GGA-PBEsol gives bütschliite CaK2C2O6 (remark: doubtful) a m_h* (harmonic average over directions) of 2.166 m_0. GGA-PBE gives In4PAs2Sb [Amm2, No. 38] (+1.6% [010] uniaxial strain) a strain energy of 1.566 meV/atom and an axial stress under uniaxial loading (tensile positive) of 1.022 GPa. GGA-PBE gives TaBiPb2O6 [Amm2, No. 38] a mean atomic volume of 17.9 Å³ per atom. PET-OMat-S (machine-learned potential) gives CoAg3Cu2Sn6 [P-3m1] (+1% uniaxial strain along [11-20]) a strain energy of 0.134 meV/atom and an axial stress under uniaxial loading (tensile positive) of 0.211 GPa. PBE+D3(BJ) gives V2WMoS8 [Pmm2] (+1.5% biaxial strain in the (010) plane, other dimensions held) a mean nearest-neighbor separation of 2.368 Å, a minimum first-shell coordination distance d_min of Mo of 2.396 Å and a first-shell Mo bond distance (max.) of 2.400 Å. GGA-PBE predicts that PbSrGeO4 [P212121, No. 19] has an a-axis length of 6.090 Å, a length of lattice vector b of 7.421 Å, a c lattice constant of 10.10 Å, a density of 6.282 g/cm³, a mean nearest-neighbor separation of 1.954 Å and a minimum first-shell coordination distance d_min of O of 1.764 Å. r²SCAN predicts that ordered AlP0.2As0.8 [Cm, No. 8] has a m_h* (harmonic average over directions) of 0.290 m_0. GGA-PBE predicts that SnGe4Si [P3m1] has a mean atomic volume of 25.9 Å³ per atom. PBE+D3(BJ) predicts that BiSbTe3 [R3m, No. 160] (uniaxially strained by +1.5% along [11-20], zero transverse strain) has a mean nearest-neighbor separation of 3.065 Å, a minimum first-shell coordination distance d_min of Sb of 3.013 Å and a first-shell Sb bond distance (max.) of 3.177 Å. LDA predicts that ordered Ta0.5Nb0.5P [Imm2, No. 44] (+4.5% [010] uniaxial strain) has a mean atomic volume of 15.5 Å³ per atom. HSEsol predicts that HfWO5 [Pmc21] (on the lattice of TiWO5) has a calculated E_g (direct) of 2.148 eV. rSCAN gives NbPbSr2O6 [P4/mmm, No. 123] (at the lattice parameters of Sr2TiNbO6) a density of states N(E) averaged over approximately E_F ± 0.2 eV of 0.240 states/eV per atom.